[harmonic transition-state theory on rev-vdW-DF2] elementary step CH₃CH₂CH₂* + * → CH₃CH₂CH* + H* on Ru(101̄1) (remark: this method missed its lab check on barriers): log10 of the forward rate constant in s⁻¹ at 200 °C = 9.7, log10 of the forward rate constant in s⁻¹ at 300 °C = 10.3, log10 of the forward rate constant in s⁻¹ at 400 °C = 10.8, log10 of the site-normalized backward rate constant in s⁻¹ at unit coverages, 300 °C = 5.0
[harmonic transition-state theory on rev-vdW-DF2] F-precovered Mo(110) (10.7 × 10¹⁴ F cm⁻²): H₂* → 2 H*, 1.12 nm² cell (remark: this method missed its lab check on clean surfaces' barriers; an adsorbed state may be short-lived; the layer has a lower arrangement that the search missed): log10 of the forward rate constant in s⁻¹ at 200 °C = 10.6, log10 of the forward rate constant in s⁻¹ at 300 °C = 11.0, log10 of the forward rate constant in s⁻¹ at 400 °C = 11.3
[harmonic transition-state theory on RPBE//rev-vdW-DF2] reaction RhCp(CO)2* → Rh(CO)2* + (Cp)* on Rh(111) precovered with 12.7 H per nm², 1.57 nm² cell (remark: DFT didn't follow the whole path; may be too fast, as any rise to the separated fragments isn't counted): log10 of the forward rate constant in s⁻¹ at 200 °C = 3.6, log10 of the forward rate constant in s⁻¹ at 300 °C = 5.3, log10 of the forward rate constant in s⁻¹ at 400 °C = 6.4, decadic logarithm of the reactive sticking coefficient at 300 °C in the absence of blocking by the layer = -7.5
[harmonic transition-state theory on RPBE//rev-vdW-DF2] CCHO* → HCO* + C* on Ir(111): log10 of the forward rate constant in s⁻¹ at 200 °C = 1.5, log10 of the forward rate constant in s⁻¹ at 300 °C = 3.3, log10 of the forward rate constant in s⁻¹ at 400 °C = 4.5, log10 of the site-normalized backward rate constant in s⁻¹ at unit coverages, 300 °C = 5.8